| Formula | System | Theory | Remark | ¹⁷O quadrupole coupling constant (C_Q) [MHz] |
|---|---|---|---|---|
| amorphous InGaZnO4 quenched at 270 K/ps | O atom (bonded to 1 In, 1 Ga and 1 Zn; 2.80 Å from the defect) at an O vacancy (charge 0; the missing O was bonded to 2 In and 1 Ga; nearest metals In at 1.0 Å, In at 2.2 Å, Ga at 2.9 Å, Ga at 3.4 Å and Zn at 3.7 Å) | LAK on r2SCAN geometries | such values missed their lab check; a learned potential made the glass; the structure isn't a minimum in HSE06 | 4.91 |